[HSE06 hybrid DFT] m-ZrO2, complex formed by germanium at the zirconium position and nitrogen at the oxygen position, charge 0, spin 1/2, on the O site with 3 Zr at a mean 2.09 Å, about C1 symmetry, nucleus: Zr with 6 O at 2.03 to 2.27 Å and 1 N at 2.28 Å, 2.28 Å from the atom with the most spin (remark: this charge is never the stable one; the isotropic part is numerically unsure by about 3 MHz; the isotropic part lacks core polarization): smallest-magnitude principal value of the ⁹¹Zr hyperfine tensor = 12.6 MHz, ⁹¹Zr principal hyperfine coupling constant of intermediate magnitude = 14.1 MHz, A(⁹¹Zr) principal value (largest in magnitude) = 15.9 MHz
[harmonic transition-state theory on optB88-vdW//rev-vdW-DF2] reaction Al(N(CH3)2)3* → Al(N(CH3)2)2* + N(CH3)2* on Al-terminated RuAl(100) precovered with 1.9 tmm per nm², 1.61 nm² cell, tmm: trimethylenemethane (remark: the same calculation in rev-vdW-DF2 missed its lab check on clean surfaces' barriers; may be too fast, as any rise to the separated fragments isn't counted): log10(k_1/s⁻¹), forward step, T = 200 °C = 5.8, log10(k_1/s⁻¹), forward step, T = 300 °C = 7.0, log10(k_1/s⁻¹), forward step, T = 400 °C = 7.9, log10 of the probability of reaction per impinging gas molecule at 300 °C, provided the layer does not block it = 0.0
[r2SCAN+rVV10//rev-vdW-DF2] SiH2I2* → SiH2I* + I*, Co/Si-terminated CoSi(100), 0.6 iPr-dad nm⁻² precoverage, 1.56 nm² cell, iPr-dad: 1,4-diisopropyl-1,4-diazabutadiene (remark: the same calculation in rev-vdW-DF2 missed its lab check on clean surfaces' barriers; the slab's lower magnetic state isn't used; the clean surface's value is doubtful; the clean surface's cell may differ in width): TS energy shift, covered minus clean surface, gas-referenced = -0.12 eV
[PBEsol on HSE06 geometries] monoclinic HfO2 (space group P21/c), La on Hf's site next to Ta on Hf's site, charge -1, spin 1/2, about C1 symmetry, nucleus: Hf with 7 O at 2.05 to 2.23 Å, 3.39 Å from the atom with the most spin (remark: hardly checked against measurements for such a metal; the isotropic part lacks core polarization): ¹⁷⁷Hf Fermi contact hyperfine interaction = 25.6 MHz, dipolar ¹⁷⁷Hf hyperfine coupling constant T (A∥ = a_iso + 2T) = -0.47 MHz
[r2SCAN+rVV10] amorphous phase of CaMgSi2O6, reaction Ca-O + NH3 → Ca-NH2 + H-O of one molecule with one Ca-O bond, at one 2.44 Å bond picked as typical, with the attacked Ca bonded to 5 O, and the leaving O to 1 Si, 1 Mg and 2 Ca at angles of 90°, 95° and 123° to the bond, with the molecule beside it, before it reacts (remark: a learned potential made the glass): interatomic distance from the attacked Ca center to the leaving-group O = 2.43 Å, distance from the molecule-derived N to the attacked Ca site = 2.38 Å, distance between the attacking molecule's nitrogen and the transferring hydrogen = 1.02 Å, leaving O–transferred H separation = 3.88 Å
[r2SCAN ΔSCF on r2SCAN+rVV10 geometries] (2×1)-reconstructed Si(100) surface with each dimer atom capped by one F, surface Si atom (bonded to H and 3 Si; 1.5 Å below the adsorbate-free surface's top heavy atom) beside reacted SiH3(NiPr2) (split into C6H16FNSi (with F from the slab, with no bond to the surface) and H (on Si)), coverage 0.85 × 10¹⁴ cm⁻² (remark: its lab check passed, but had no case like this; other products may be lower; less sure, as electrons probably drifted into a level that the hole pulls down): E_B(Si 2p3/2) (adsorbate-free surface E_vac = 0, calibrated to one experimental line) = 105.68 eV, XPS chemical shift of Si 2p3/2 from the substrate component = 0.14 eV, relaxation contribution to the Si 2p3/2 chemical shift with respect to the substrate peak = 0.33 eV
[r2SCAN+rVV10//rev-vdW-DF2] RuO(EtCp) adsorbed on Ru(10-15) precovered with 11.8 O per nm², cell cross-section 1.35 nm^2 (remark: the same calculation in rev-vdW-DF2 missed its lab check on clean surfaces; the layer rearranges into a higher form than its reference, and a lower one may exist; the search may have missed a lower arrangement of the layer): ΔE_f [Ru(s), CH4(g), H2O(g), H2(g) reference] = 8.00 eV
[r2SCAN with HSE06 band edges] Aurivillius-phase Ta2Bi2SrO9 (space group Cmc21, No. 36), magnesium at the bismuth position (remark: a further charge may be stable; this method missed its lab check): highest stable charge state = 1 e, lower end of the stable charge-state range = -1 e